DFT results

1. HfRh3Ge2 [P6_3/mmc]: r²SCAN+SOC calculated band gap 0.00 eV
2. ordered Hf5Zn2Al0.5Ga0.5 [Cmmm]: DFT (PBEsol) (remark: doubtful: it relaxed to a cell whose proportions differ from the given one's by over 8%) calculated band gap 0.00 eV
3. CaCu2In [Pmma]: DFT (PBEsol) calculated band gap 0.00 eV
4. IrPtGe4, (110) film, about 8 Å thick: HSE06 hybrid DFT calculated band gap 0.00 eV
5. Tl2SeSO4F2 [Pm]: DD-PBE0 calculated band gap 5.88 eV
6. Au8Al [I4/mmm], (101) surface, 10.8 Å film: DFT (PBEsol) calculated band gap 0.00 eV
7. Co2Cu4AgAl [Pmm2]: r2SCAN meta-GGA calculated band gap 0.00 eV
8. (110) MgScZnIn surface [F-43m], 16.8 Å thick layer: HSE06 hybrid DFT calculated band gap 0.00 eV
9. (110) Ti3Te4 surface [C2/m], 7.1 Å thick layer: DFT (PBEsol) calculated band gap 0.00 eV
10. (100) Sr2MgIn2 surface [P4/mbm], 15.8 Å thick layer: HSE06 hybrid DFT calculated band gap 0.00 eV
11. ZrNiGe [P6_3mc]: HSEsol calculated band gap 0.00 eV
12. Au2Ag3In2 [C2/m], (100) surface, 9.6 Å film: HSE06 hybrid DFT calculated band gap 0.00 eV